gas-phase reaction Al(iPr-amd)I2 → Al(CH3)I2 + CH3CH(CH3)NC(CH3)NCHCH3, iPr-amd: N,N'-diisopropylacetamidinate / transition-state theory on PBE0-D3(BJ) with Lindemann falloff (remark: the same calculation in ωB97M-V missed its lab check on main-group rates; the saddle lies below the separated products; a bond opens before this saddle, over an unknown barrier) / log10 of an upper bound on the rate constant in s⁻¹ (300 °C, in 100 Pa of N2): -11.0
gas-phase reaction WOBr2 → WOBr + Br / a collision-limit estimate on ωB97M-V//PBE0-D3(BJ) with Lindemann falloff (remark: not checked against measurements; a ground state's spin is unsure) / log10 of an upper bound on the rate constant in s⁻¹ (300 °C, in 100 Pa of N2): -21.2
gas-phase reaction SiH(CH3)3 → Si(CH3)3 + H / a collision-limit estimate on ωB97M(2)//PBE0-D3(BJ) with Lindemann falloff (remark: not checked against measurements) / log10 of an upper bound on the rate constant in s⁻¹ (300 °C, in 100 Pa of N2): -19.3
gas-phase reaction BH2N(C(CH3)(NCH3))(CH3) → CH3NC(CH3)NCH2 + BH3 / transition-state theory on r2SCAN-D4//PBE0-D3(BJ) with Lindemann falloff (remark: the same calculation in ωB97M-V missed its lab check on main-group rates; the saddle lies below the separated products) / log10 of an upper bound on the rate constant in s⁻¹ (300 °C, in 100 Pa of N2): -7.4
gas-phase reaction cyclo[CH2CH2CH2CH2CH2CH2CH2CH2] → cyclo[CH2CH2CH2CH2CH2CH2CH2CH] + H / a collision-limit estimate on CCSD(T)//PBE0-D3(BJ) with Lindemann falloff (remark: not checked against measurements) / log10 of an upper bound on the rate constant in s⁻¹ (300 °C, in 100 Pa of N2): -18.3
gas-phase reaction HfCp2Cl2 → HfCpCl2 + Cp / a collision-limit estimate on r2SCAN-D4//PBE0-D3(BJ) with Lindemann falloff (remark: not checked against measurements) / log10 of an upper bound on the rate constant in s⁻¹ (300 °C, in 100 Pa of N2): -11.7
gas-phase reaction ZrBr4 → ZrBr3 + Br / a collision-limit estimate on PBE0-D3(BJ) with Lindemann falloff (remark: not checked against measurements) / log10 of an upper bound on the rate constant in s⁻¹ (300 °C, in 100 Pa of N2): -20.0
the gas-phase reaction cyclo[C(CH2CH3)(SiCl3)CHCHCHCH] → EtCp + SiCl3 / a collision-limit estimate on r2SCAN-D4//PBE0-D3(BJ) with Lindemann falloff (remark: not checked against measurements) / log10 of an upper bound on the rate constant in s⁻¹ (300 °C, in 100 Pa of N2): -3.7
gas-phase reaction AlH2Cp → AlH + CpH / transition-state theory on CCSD(T)//PBE0-D3(BJ) with Lindemann falloff (remark: the same calculation in ωB97M-V missed its lab check on main-group rates; a bond opens before this saddle, over an unknown barrier) / log10 of an upper bound on the rate constant in s⁻¹ (300 °C, in 100 Pa of N2): -6.6
the gas-phase reaction Al(C2H5)2(EtCp) → Al(C2H5)2 + EtCp / a collision-limit estimate on ωB97M-V//PBE0-D3(BJ) with Lindemann falloff (remark: not checked against measurements) / log10 of an upper bound on the rate constant in s⁻¹ (300 °C, in 100 Pa of N2): -10.6
gas-phase reaction Al(MeCp)I2 → AlI2 + MeCp / a collision-limit estimate on CCSD(T)//PBE0-D3(BJ) with Lindemann falloff (remark: not checked against measurements) / log10 of an upper bound on the rate constant in s⁻¹ (300 °C, in 100 Pa of N2): -9.4
gas-phase reaction Cu(acac)2 → Cu(CH3C(O)CHCO)(acac) + CH3, acac: acetylacetonate / a collision-limit estimate on ωB97M-V//PBE0-D3(BJ) with Lindemann falloff (remark: not checked against measurements) / log10 of an upper bound on the rate constant in s⁻¹ (300 °C, in 100 Pa of N2): -9.8
gas-phase reaction RhF3 → RhF2 + F / a collision-limit estimate on PBE0-D3(BJ) with Lindemann falloff (remark: not checked against measurements) / log10 of an upper bound on the rate constant in s⁻¹ (300 °C, in 100 Pa of N2): -9.8
the gas-phase reaction SiHBr3 → SiHBr2 + Br / a collision-limit estimate on PBE0-D3(BJ) with Lindemann falloff (remark: not checked against measurements) / log10 of an upper bound on the rate constant in s⁻¹ (300 °C, in 100 Pa of N2): -18.0
the gas-phase reaction Ir(MeCp)(cod) → Ir(cyclo[CH2CH2CHCHCH2CHCHCH])(MeCp) + H, cod: 1,5-cyclooctadiene / a collision-limit estimate on r2SCAN-D4//PBE0-D3(BJ) with Lindemann falloff (remark: not checked against measurements) / log10 of an upper bound on the rate constant in s⁻¹ (300 °C, in 100 Pa of N2): -15.6
gas-phase reaction CH2CHCHCCH2 → CH2CHCCCH2 + H / a collision-limit estimate on PBE0-D3(BJ) with Lindemann falloff (remark: not checked against measurements) / log10 of an upper bound on the rate constant in s⁻¹ (300 °C, in 100 Pa of N2): -14.2
gas-phase reaction Al(Me-amd)(C2H5)2 → Al(C2H5)2 + Me-amd, Me-amd: N,N'-dimethylacetamidinate / a collision-limit estimate on ωB97M(2)//PBE0-D3(BJ) with Lindemann falloff (remark: not checked against measurements) / log10 of an upper bound on the rate constant in s⁻¹ (300 °C, in 100 Pa of N2): -25.9
gas-phase reaction cyclo[CH(CH2CH3)CH2CH2CH2CH2CH2] → cyclo[CH2CH2CH2CH2CH2CH] + C2H5 / a collision-limit estimate on PBE0-D3(BJ) with Lindemann falloff (remark: not checked against measurements) / log10 of an upper bound on the rate constant in s⁻¹ (300 °C, in 100 Pa of N2): -10.9
gas-phase reaction WOI3 → WOI2 + I / a collision-limit estimate on PBE0-D3(BJ) with Lindemann falloff (remark: not checked against measurements) / log10 of an upper bound on the rate constant in s⁻¹ (300 °C, in 100 Pa of N2): -6.9
gas-phase reaction MoO2Br → MoOBr + O / a collision-limit estimate on ωB97M(2)//PBE0-D3(BJ) with Lindemann falloff (remark: not checked against measurements) / log10 of an upper bound on the rate constant in s⁻¹ (300 °C, in 100 Pa of N2): -42.5
gas-phase reaction Al(MeCp)(CH3)2 → Al(MeCp)(CH3) + CH3 / a collision-limit estimate on CCSD(T)//PBE0-D3(BJ) with Lindemann falloff (remark: not checked against measurements) / log10 of an upper bound on the rate constant in s⁻¹ (300 °C, in 100 Pa of N2): -10.5
gas-phase reaction Nb(N(CH3)2)5 → Nb(N(CH3)2)4 + N(CH3)2 / a collision-limit estimate on r2SCAN-D4//PBE0-D3(BJ) with Lindemann falloff (remark: not checked against measurements) / log10 of an upper bound on the rate constant in s⁻¹ (300 °C, in 100 Pa of N2): 1.3
gas-phase reaction AlCl2F → AlClF + Cl / a collision-limit estimate on ωB97M(2)//PBE0-D3(BJ) with Lindemann falloff (remark: not checked against measurements) / log10 of an upper bound on the rate constant in s⁻¹ (300 °C, in 100 Pa of N2): -29.8
gas-phase reaction WH2Cp2 → WH2Cp + Cp / a collision-limit estimate on ωB97M-V//PBE0-D3(BJ) with Lindemann falloff (remark: not checked against measurements; unsure, as CCSD(T) disagrees; a ground state's spin is unsure; the products need a change of spin) / log10 of an upper bound on the rate constant in s⁻¹ (300 °C, in 100 Pa of N2): -24.7